[SCAN0] GaSb (No. 136): calculated bandgap energy = 1.32 eV [observed: GaSb (zinc blende, F-43m): band gap = 0.73 eV (300 K, direct)]
[PBEsol] Sc2RuAl (Fm-3m), on the lattice of Sc2RuCo: calculated bandgap energy = 0.00 eV
[HSE06] Sr2ThLi2Se5 (No. 12), same cell size and shape as Sr2ThLi2S5: calculated bandgap energy = 1.56 eV
[HSE06] MgCu5 (No. 65): calculated bandgap energy = 0.00 eV
[DD-r2SCANH+SOC] Mg2CdHgS2Se2 (No. 25), -1.5% (010) biaxial strain: calculated bandgap energy = 2.48 eV
[HSE06] TlHI2 (No. 140): calculated bandgap energy = 2.62 eV
[LDA] In2Al3As2Sb3 (No. 160): calculated bandgap energy = 0.00 eV
[HSE06] K2CaZnSTe2 (Cm): calculated bandgap energy = 2.85 eV
[optB88-vdW] MgHg3RhNi (No. 12), at p = 12 GPa: calculated bandgap energy = 0.00 eV
[HSE06] Ga4N2PAs (No. 121): calculated bandgap energy = 0.00 eV
[r2SCAN+rVV10] LuO3 (No. 63), -2% (001) biaxial strain: calculated bandgap energy = 0.00 eV
[PBEsol] Sn7C3 (No. 44): calculated bandgap energy = 0.00 eV
[LDA] MgTaNi2 (No. 123), same cell size and shape as MgTaRh2: calculated bandgap energy = 0.00 eV
[HSE06] Zr4CoCu (No. 65): calculated bandgap energy = 0.00 eV
[r2SCAN] HgAlSI (No. 156): calculated bandgap energy = 1.12 eV
[HSE06] Ca2OPo (No. 129): calculated bandgap energy = 2.53 eV
[HSE06] Mo2SSeTe2 (No. 160), -2.4% (0001) biaxial strain: calculated bandgap energy = 1.10 eV
[SOGGA11-X] Sr3S2Te (No. 164): calculated bandgap energy = 3.98 eV
[HISS+SOC] BaCaMo4O8 (No. 38), +2.4% uniaxial deformation along [001]: calculated bandgap energy = 0.00 eV
[PBEsol] Hf2CSb (No. 194): calculated bandgap energy = 0.00 eV
[HSE06] Cs6OTe2 (No. 164): calculated bandgap energy = 2.61 eV
[r2SCAN] In4AlP4As (No. 44): calculated bandgap energy = 1.21 eV
[HSE06] SrCaTi2N4 (No. 99): calculated bandgap energy = 1.90 eV
[HSE06] CaSnSi2O7 (No. 5): calculated bandgap energy = 5.49 eV